Calculated properties

IrMoNi2Si4 in Pm | r2SCAN (remark: doubtful: it includes the strain energy of another functional's geometry) | E_f: -0.4 eV per atom
Ga3As2Sb in Imm2, -3% biaxial strain in the (100) plane | revPBE+D3(BJ) | atomic volume: 24 Å³/atom
Hf2VSnS8, sheet | PBEsol | magnetization M: 0.1 μ_B/atom
Cs2AgBiCl6 double perovskite in Fm-3m | LDA | CBM effective mass: 0.36 m₀
Fe8Co7Ni in No. 123, under biaxial strain of +1% in the (001) plane | PBE | electronic density of states near the Fermi level (within about 0.4 eV): 0.802 states/eV per atom | near-EF spin polarization: -60.36 % | largest local magnetic moment (spin contribution): 2.829 μB | E_strain: 1.489 meV per atom | direction-averaged in-plane stress σip (positive for tension): 2.195 GPa
RuCoAl2 in Fm-3m, -2.4% uniaxial strain along [111] | r2SCAN (remark: without LO-TO splitting) | highest phonon wavenumber at q = 0 (without LO–TO splitting): 387 cm-1
Na3Cu3NAs in No. 47, lattice fixed to that of Ag3Cu3NAs | PBE | ⟨dNN⟩: 2.151 angstrom | mean bond length between the Na site and its 2 nearest neighbours: 2.376 angstrom
TaV2MoO6 in No. 146, -1% [0001] uniaxial strain | CHGNet 0.3.0 (machine-learned potential) (remark: doubtful: it relaxed to a cell whose proportions differ from the given one's by over 8%) | atomic volume: 12 Å³/atom
Sb2SSeTe in No. 160, under biaxial strain of -1.5% in the (0001) plane | PBE+D3(BJ) | unit cell dimension a: 3.997 angstrom | c lattice constant: 28.68 angstrom | theoretical density: 6.052 g/cm^3 | ⟨dNN⟩: 2.857 angstrom | shortest Te nearest-neighbour distance: 2.940 angstrom | distance from Te to its farthest first-shell neighbor: 2.940 angstrom
ordered Sc0.75Al0.25N in No. 6 | SevenNet-l3i5 (machine-learned potential) | atomic volume: 13 Å³/atom
ordered SnS0.5Se1.5 in No. 164, +1% [1-100] uniaxial strain | MACE-MPA-0+D3(BJ) (machine-learned potential) | atomic volume: 25 Å³/atom
RhCuAl4 in No. 123, external pressure of 2.5 GPa | PW91 | electronic density of states near the Fermi level (within about 0.2 eV): 0.472 states/eV per atom
Al2TaNbO8 in No. 3 | PBE | atomic volume: 10 Å³/atom
SnSi3 in Pmma | WC | electronic density of states near the Fermi level (within about 0.2 eV): 0.154 states/eV per atom
Cd5MgS3Se3 in No. 156 | MACE-MPA-0 (machine-learned potential) | E_f: -0.7 eV per atom
SnGeSi in No. 164, -2.25% [11-20] uniaxial strain | PBEsol | unit cell dimension a: 4.151 angstrom | c lattice constant: 10.27 angstrom | theoretical density: 4.833 g/cm^3 | ⟨dNN⟩: 2.460 angstrom | shortest Sn nearest-neighbour distance: 2.574 angstrom | distance from Sn to its farthest first-shell neighbor: 2.803 angstrom
LiSi in Immm | PBE | theoretical band gap Eg: 0.0 eV
FeCoPtNi5 in P4/mmm | PBEsol | theoretical band gap Eg: 0.0 eV
CdHgZn2S4 in No. 156 | r2SCAN | mh* (harmonic average over directions): 0.531 m₀
HfGe3O8 in No. 65 | r2SCAN | distance from Ge to its farthest first-shell neighbor: 1.961 angstrom
FeCoPd in No. 156 | SevenNet-0 (machine-learned potential) (remark: doubtful: it relaxed to a cell whose proportions differ from the given one's by over 8%) | atomic volume: 13 Å³/atom
InB3As4 in No. 215 | PBEsol | E_f: 0.3 eV per atom
In2GaAlO6 in No. 187 | LDA | atomic volume: 11 Å³/atom
TiTaSiGe in No. 47, ε_biax = -3% in the (010) plane, all other strains zero | WC | theoretical band gap Eg: 0.0 eV